Simulation summary

## Hf<sub>2</sub>PdSb<sub>3</sub> (P-4m2)
PBEsol results
density: 10.67 g/cm³
energy above competing phases: 69 meV/atom
states at Fermi level: 0.50 per eV per atom

## Cu2Zn3Sb4O16 (P1)
r2SCAN+U results
density: 5.65 g/cm³
energy above competing phases: 235 meV/atom

## Sc<sub>3</sub>Ir<sub>2</sub>In<sub>3</sub> (P-62m)
r2SCAN results
density: 9.09 g/cm³
energy above competing phases: 12 meV/atom
cohesive energy: 4.95 eV/atom
states at Fermi level: 0.59 per eV per atom

## Ga<sub>2</sub>MoO<sub>6</sub> (P4<sub>2</sub>/mnm)
r2SCAN results
density: 5.93 g/cm³
energy above competing phases: 72 meV/atom
cohesive energy: 5.16 eV/atom